* the reaction CH2C(C)CO* → CH2CC* + CO* on Ru(10-15): RPBE//rev-vdW-DF2 (remark: the top lies below the separated reactants or products) activation barrier from the adsorbed reactant -0.33 eV
* gas-phase reaction HfMe4 + H2S → HfMe3(SH) + CH4: transition-state theory on ωB97M(2)//PBE0-D3(BJ) (remark: not checked against measurements; the barrier from the reactants' complex may be much higher) log10 of the rate per molecule in s⁻¹ under 100 Pa of the co-reactant (200 °C) -0.1, log10 of the rate per molecule in s⁻¹ under 100 Pa of the co-reactant (300 °C) 0.5, log10 of the rate per molecule in s⁻¹ under 100 Pa of the co-reactant (400 °C) 0.9
* the gas-phase reaction GeCl3(NEt2) → GeHCl3 + EtN=CHMe: transition-state theory on ωB97M(2)//PBE0-D3(BJ) (remark: not checked against measurements) log10 of the high-pressure rate constant in s⁻¹ (200 °C) -18.1, log10 of the high-pressure rate constant in s⁻¹ (300 °C) -12.6, log10 of the high-pressure rate constant in s⁻¹ (400 °C) -8.8
* silanol-terminated alpha-quartz SiO₂ (0001) surface, 9.7 OH nm⁻², all geminal, etch step (*O)2Si(OH)2 + FNO(g) → (*O)2SiF(OH) + OH(NO)(g) (FNO replacing OH), 1.44 nm² cell: ωB97M-V//r2SCAN+rVV10 (remark: not checked against measurements) adsorption energy before reaction (negative if bound) -0.28 eV, reaction energy (from the separated reactants to the separated products) -0.23 eV, reaction energy (from the separated reactants to the separated products, at the best site found) -0.32 eV, reaction energy (from the separated reactants to the adsorbed products, before desorption) -0.58 eV, desorption energy of the gaseous product 0.35 eV
* reaction cyclo[CCCHCHCH]* → CHCHCHCC* on Al-terminated RuAl(100) precovered with 5.6 Cl per nm², 1.07 nm² cell: harmonic transition-state theory on rev-vdW-DF2 (remark: this method missed its lab check on clean surfaces' barriers; the surface itself rearranges; the search may have missed a lower arrangement of the layer) log10 of the backward rate constant in s⁻¹ (300 °C) 5.9
* reaction Al(CH₃)ClI* → AlClI* + CH₃* on Al-terminated γ-TiAl(110): RPBE//rev-vdW-DF2 (remark: this method puts whole depositions too far uphill) reaction energy (each species adsorbed separately) 0.15 eV
* amorphous 5:1:6 indium-gallium-zinc oxide, Zn atom (bonded to 3 O; to 4 O without the defect; 2.31 Å from the defect) at an O vacancy holding one H (charge -1; as H on metal; the missing O was bonded to 1 In, 1 Ga and 2 Zn; nearest metals Zn at 2.0 Å, In at 2.1 Å, Zn at 2.3 Å, Ga at 2.4 Å and Zn at 2.9 Å): r2SCAN meta-GGA (remark: not checked against measurements; a learned potential made the glass; it may ionize in a larger cell; metals trap two of the electrons, and in HSE06 such forms are almost never as stable as charge +1; without the cell's charged background, about 0.2 eV higher per unit of positive charge; with the core hole its sign may differ) initial-state Zn 1s binding-energy shift (relative to its element's mean in the defect-free film) 0.66 eV, initial-state Zn 1s binding-energy shift (relative to the same atom without the defect) 0.80 eV
* Mo self-adatom on Mo(110) with 25 at.% Au in the outermost layer: transition-state theory on PBEsol with r2SCAN+rVV10's prefactor (remark: not checked against measurements; the adatom is metastable, as it's lower once it enters or rearranges the surface; the added element's arrangement is assumed) rate per path of hopping in the easiest direction (25 °C) 2.7e-12 s⁻¹, rate per path of hopping in the easiest direction (100 °C) 1.8e-07 s⁻¹, rate per path of hopping in the easiest direction (250 °C) 0.057 s⁻¹, rate per path of hopping in the easiest direction (400 °C) 63 s⁻¹
* hydrolysis of Si(OH)₂F–OSi(OH)₃ (a cluster mimicking SiO₂) at the Si–O bond promoted by NH₃(aq), 3 further explicit waters, etchant at 1 mol/L, associative path: PBE0-D3(BJ)/SMD//B3LYP-D4 (remark: this method missed its lab check; the change with temperature is unreliable) log10 of the Eyring rate per bond in s⁻¹ (80 °C, 1 mol/L of etchant) 5.3
* S substituting for Co at the Σ3 (112)[1-10] symmetric tilt grain boundary in fluorite CoSi2, 0.96 solute atoms per nm²: r2SCAN + Landauer transport (remark: this method missed its lab check on pure metals' clean boundaries; may not be converged) specific resistance added to the clean boundary's -0.24 fΩ m², specific resistance 1.46 fΩ m², mean electron reflection probability 54.3 %, Landauer conductance per area 0.3707 ×10¹⁵ S/m²
* zinc oxide, bismuth on the zinc site, charge +1, no free-carrier scattering, 1e20 defects/cm³, averaged over directions: r2SCAN + T-matrix and Boltzmann transport (remark: this method missed its lab check on dopants that give free carriers; the defect's scattering is probably a little low) lattice thermal conductivity at 300 K (with only the defect's force-constant change) 27.5 W/(m K)
* isolated system of two neutral xenon atoms, lowest electronic state found, relative to the separate atoms: scalar-relativistic ωB97M-V (remark: the same calculation in r2SCAN missed its lab check on noble gases' repulsion below 80 eV) interaction energy (0.8 Å apart) 829.2 eV, interaction energy (0.9 Å apart) 540.9 eV, interaction energy (1 Å apart) 360.3 eV, interaction energy (1.1 Å apart) 248.0 eV, interaction energy (1.2 Å apart) 175.9 eV, interaction energy (1.3 Å apart) 127.5 eV
* monoclinic zirconia (P2₁/c), rhenium on the zirconium site, net spin 2 μB at charge -1 and 1 μB at charge -2, in a metastable form at charge -2: HSE06 hybrid DFT (remark: one charge is never the lowest (negative U)) transition level above valence band (-1/-2) 5.10 eV, transition level below conduction band (-1/-2) 0.19 eV
* monoclinic hafnium oxide (P2₁/c), carbon in an interstitial position, charge +4, atom: O with 1 C at 1.39 Å and 3 Hf at 2.22 to 2.81 Å, 1.4 Å from the defect: HSE06 ΔSCF on r2SCAN geometries (remark: such values missed their lab check) core-level O 1s binding-energy shift (relative to the same site in the perfect crystal) 3.06 eV, core-level O 1s binding-energy shift (relative to the mean over O's sites in the perfect crystal) 2.80 eV
* the reaction Al(N(CH3)2)2(CH3)* → Al(N(CH3)2)(CH3)* + N(CH3)2* on Al-terminated Al3Ta(110): rev-vdW-DF2 Al-N distance in the transition state (breaking bond) 2.81 Å, magnitude of the transition state's imaginary frequency (rigid slab) 180 cm-1, net Bader charge on the adsorbate in the transition state -1.05 e, zero-point correction to the forward barrier -0.04 eV
* gaseous AsO2(OH), name: hydroxodioxoarsenic: ωB97M-V//ωB97X-D3(BJ) O 2p share of the orbital emptied by vertical ionization 97 %, root-mean-square radius of the orbital emptied by vertical ionization 1.3 Å